Calculated properties

Calculations on the Re<sub>In</sub> defect in orthorhombic InS (1 in every 16 substituted) with PBEsol yield a lattice parameter a of 3.925 Å, a unit-cell parameter b of 11.29 Å, a lattice parameter c of 3.923 Å, a mean distance between the dopant and its 4 nearest neighbours of 2.372 Å and a change in average atomic volume of -5.715 %.

Calculations on antiperovskite Ba<sub>3</sub>SnO with r2SCAN yield a ΔH<sub>f</sub> of -1.6 eV per atom.

With PBEsol, we obtain for Sr<sub>2</sub>AgPdNi<sub>4</sub>Au<sub>4</sub> (No. 5) an enthalpy of mixing ΔH<sub>mix</sub> from the P-6m2 end members Sr<sub>2</sub>AgPdAu<sub>8</sub> and Sr<sub>2</sub>AgPdNi<sub>8</sub> of -7.505 meV atom⁻¹.

With HSE06, we obtain for the Mg<sub>Zn</sub> defect (site 1 of 5) in HgZn<sub>5</sub>S<sub>4</sub>Se<sub>2</sub> (No. 1) (1 in every 10 substituted) (remark: doubtful: it includes the strain energy of another functional's geometry) a substitutional energy of -1.2 eV.